Q: What does r²SCAN give for the (001) surface of Hf3Nb2C3N2 in I4/mmm (11.3 Å film)?
A: The density of states within about 0.2 eV of the Fermi level is 0.322 states/eV per atom.

Task: estimate the LDA result for a (001) slab of VMo₂ in I4/mmm (9.2 Å film).
Answer: density of states within about 0.2 eV of the Fermi level 1.647 states/eV per atom

Q: What does WC give for a (10-10) slab of Sr₃PdSn₃Bi₂ in P-62m (7.1 Å film)?
A: The density of states within about 0.2 eV of the Fermi level is 0.254 states/eV per atom.

Task: estimate the r²SCAN result for a (100) slab of ytterbium nickel borocarbide in I4/mmm (6.9 Å film) (remark: doubtful).
Answer: density of states within about 0.2 eV of the Fermi level 0.789 states/eV per atom

Q: What does PBEsol give for Sc₄SnC₂Se in P-6m2?
A: The density of states within about 0.2 eV of the Fermi level is 0.257 states/eV per atom, the shear modulus (Hill average) is 73.02 GPa, the Young's modulus (Hill average) is 178.7 GPa, the elastic constant C11 is 210.8 GPa, the elastic constant C12 is 65.26 GPa and the elastic constant C13 is 52.21 GPa.

Q: What does vdW-DF2 give for a (11-20) slab of Co₃PdNi₂ in P-6m2 (7.6 Å film)?
A: The density of states within about 0.2 eV of the Fermi level is 1.304 states/eV per atom, the spin polarisation near the Fermi level is -80.16 % and the largest spin moment on one atom is 1.915 μB.

Q: What does r2SCAN+D3(BJ)+SOC give for Ca₂Pd₆Sb in C2/m?
A: The density of states within about 0.2 eV of the Fermi level is 0.459 states/eV per atom.

Task: estimate the r2SCAN+rVV10 result for a (10-10) slab of Pd₃Ni₃Ge₂Si in P-62m (10.7 Å film).
Answer: density of states within about 0.2 eV of the Fermi level 0.404 states/eV per atom

Task: estimate the WC result for the (001) surface of Ta in Im-3m (8.2 Å film).
Answer: density of states within about 0.2 eV of the Fermi level 0.820 states/eV per atom

Task: estimate the HSE06 result for PdAg4Sn in C2/m.
Answer: density of states within about 0.2 eV of the Fermi level 0.261 states/eV per atom

Q: What does PBEsol give for a (101) slab of IrCoGe₄ in P4/mmm (10.0 Å film)?
A: The density of states within about 0.2 eV of the Fermi level is 0.672 states/eV per atom.

Q: What does HSE06 give for Mo₂RhNi in Pmmm?
A: The density of states within about 0.2 eV of the Fermi level is 0.508 states/eV per atom and the mean Fermi velocity is 4.880 10⁵ m/s.